DFT results

Y2Lu2As2SbBi (P2/m) by r2SCAN meta-GGA => average distance between Lu and its 6 nearest neighbours 2.991 angstrom, average distance between Y and its 6 nearest neighbours 2.991 angstrom
TaW2 (I4/mmm) by HSE06 hybrid DFT => D(E) averaged from about 0.4 eV below to about 0.4 eV above E_F 0.388 states/eV per atom